Task: estimate the r2SCAN result for Sc4FeRu in P4/mmm.
Answer: density ρ 4.76 g cm⁻³

Task: estimate the r2SCAN result for La2MgRhO6 in P21/c.
Answer: density ρ 6.76 g cm⁻³

Q: What does r2SCAN give for Zr6CoRh2 in Amm2?
A: The density ρ is 7.72 g cm⁻³.

Task: estimate the r2SCAN result for Ca2MgWO6 in I4/m.
Answer: density ρ 5.51 g cm⁻³

Task: estimate the r²SCAN+U result for Fe3O2(O2)3 in R-3m.
Answer: density ρ 4.12 g cm⁻³

Q: What does r2SCAN give for Ta2FePt9 in P4/mmm?
A: The density ρ is 19.6 g cm⁻³.

Q: What does r²SCAN+rVV10 give for Hf3VS8 in C2/m?
A: The density ρ is 5.34 g cm⁻³.

Task: estimate the r2SCAN result for Ag2MgPdF6 in C2/m (remark: elastically unstable).
Answer: density ρ 5.80 g cm⁻³

Q: What does r²SCAN+rVV10 give for Ba2SnTe5 in Cm?
A: The density ρ is 5.63 g cm⁻³.
Measurements on Ba2SnTe5 (monoclinic) find a density of 5.845 g/cm³ (calculated from lattice parameters, X-ray).

Task: estimate the r2SCAN result for Cs2CuF6 in I4/mmm (remark: elastically unstable).
Answer: density ρ 4.14 g cm⁻³

Q: What does r²SCAN+U give for Zn2VO4 in P4122?
A: The density ρ is 5.52 g cm⁻³.
Experimentally, Zn2VO4 (Fd-3m) has a density of 5200 kg/m³.

Task: estimate the r²SCAN+U result for CeMoO4Br in Pc.
Answer: density ρ 5.47 g cm⁻³